Calculated properties

According to PBE0-D3(BJ)/SMD//B3LYP-D4, the aqueous cleavage of the Ge-F bond of [GeF5-F]²⁻ by OH⁻ (3 further explicit waters, etchant at 1 mol/L, dissociative path) (remark: this method missed its lab check; the change with temperature is unreliable; continuum solvation is poor at so high a charge; rough, as its top isn't a saddle) has a log10 of the Eyring rate per bond in s⁻¹ (80 °C, 1 mol/L of etchant) of -9.0.
At the r2SCAN+rVV10//rev-vdW-DF2 level, the reaction iPr-amd* + O* → CH3CH(CH3)NC(CH3)NC(CH3)CH3* + OH* on Cu(111) (iPr-amd: N,N'-diisopropylacetamidinate) (remark: the same calculation in rev-vdW-DF2 missed its lab check) shows an activation barrier from the separately adsorbed reactants of 1.01 eV.
According to GGA-PBEsol, the {100}-microfaceted close-packed step (A step) on the (111) surface of Ag in Fm-3m, cubic (unreconstructed, one layer high, from the vicinal (557) surface with terraces 14.1 Å wide) (remark: the same calculation in r2SCAN+rVV10 missed its lab check; not converged with the slab's thickness or the k-mesh) has a step formation energy per period of 246 meV and a step formation energy per length of 85.8 meV/Å.
According to rev-vdW-DF2 on r2SCAN+rVV10 geometries, one Cl2 molecule in phosphosilicate glass with one P to eight Si (modelled as Si32P4O74) (at one cell's lowest site, centred 3.07 Å from the nearest atom of the undisturbed glass, closest contact Cl to O 3.00 Å) (remark: not checked against measurements; the glass is a bond-switching model) has a solution energy (from the free gas, negative if bound) of -0.56 eV.
At the r2SCAN+rVV10//rev-vdW-DF2 level, Ir(MeCp) adsorbed on Ir(111) precovered with 5.0 O per nm² (1.61 nm² cell) (remark: the same calculation in rev-vdW-DF2 missed its lab check on clean surfaces) shows a formation energy (against Ir(s), CH4(g) and H2(g)) of 5.89 eV.
According to r²SCAN, molybdenum substituted for silicon at the (110) twin boundary in MnP-structured NiSi (1.47 solute atoms per nm²) (remark: not checked against measurements) has a segregation energy from the same sort of site in bulk NiSi (negative if bound) (most stable site) of -1.30 eV.
At the r²SCAN level, an O atom (bonded to 2 Ga and 1 Zn; 3.94 Å from the defect) at interstitial H (charge -1; as a hydroxyl; nearest metals Ga at 2.4 Å, In at 2.5 Å, In at 2.7 Å, In at 2.9 Å and In at 3.1 Å) in am-InGaZnO4 (remark: such values missed their lab check; a learned potential made the glass; metals trap two of the electrons, and in HSE06 such forms are almost never as stable as charge +1; includes a lasting rearrangement of the glass) shows a quadrupole coupling C_Q of ¹⁷O of 5.56 MHz and a field-gradient asymmetry η of 0.68.
According to RPBE on rev-vdW-DF2 geometries, isolated Zr atom on substrate-free 1H-TaS2 single layer with a through-thickness S divacancy, one S atom missing from each face at the same lateral site (remark: the same calculation in r2SCAN+rVV10 missed its lab check) has a binding energy (at its deepest site, against the free atom, positive if bound) of 6.42 eV, an energy relative to the free atom (at the transition state for passing through) of -3.75 eV, an energy relative to an adatom on the pristine sheet (at its deepest site) of 0.13 eV and an energy relative to an adatom on the pristine sheet (at the transition state for passing through) of 2.80 eV.